Formula; System; Theory; Remark; Result
the reaction Ru(MeCp)* + O* → Ru(cyclo[C(CH2)CHCHCHCH])* + OH* on Ru(0001); -; rev-vdW-DF2; this method puts whole depositions too far uphill; energy of reaction with all species adsorbed separately 0.66 eV
bare Mo(110); reaction HBpin → B(pin)* + H* (HBpin = pinacolborane), 1.12 nm² cell; r2SCAN+rVV10; not checked against measurements; adsorbed-product state energy with respect to the isolated reactants -2.34 eV
SiOCH model surface of methylated a-SiO2 (2.8 Si-CH3/nm², 1.4 OH/nm²); reaction O-H* + MoOF4 → O-MoOF3* + HF, surface cell area 1.45 nm²; r2SCAN+rVV10; "not checked against measurements; one patch of a glass that a learned potential made; the slab may have a lower form"; "adsorbed-product state energy with respect to the isolated reactants -0.61 eV; overall reaction energy, separated reactants to separated products -0.03 eV; by-product desorption energy 0.58 eV"